According to DFT-r2SCAN, Y4SiSe2S (P2/m) has a B_0 of 80 GPa. According to DFT-r2SCAN, orthorhombic Y3CuS (yttrium copper sulfide) (Pnma) has an absorptive part of the interband relative permittivity at 0.5 eV of 48, an absorptive part of the interband relative permittivity at 0.75 eV of 38, an absorptive part of the interband relative permittivity at 1 eV of 36, an absorptive part of the interband relative permittivity at 1.25 eV of 23, an absorptive part of the interband relative permittivity at 1.5 eV of 20 and an absorptive part of the interband relative permittivity at 2 eV of 11. According to r2SCAN+rVV10, Mn2TaS6 (C2/m) has a shortest Mn–S bond length of 2.26 Å and a shortest Ta–S bond length of 2.32 Å. According to DFT-r2SCAN, hexagonal MnNb3S6 (manganese niobium sulfide) (P6_322) has a Mn 3d contribution to N(E_F) in states per eV per Mn atom of 0.21, a Nb 4d contribution to N(E_F) in states per eV per Nb atom of 0.76 and a S 3p contribution to N(E_F) in states per eV per S atom of 0.11.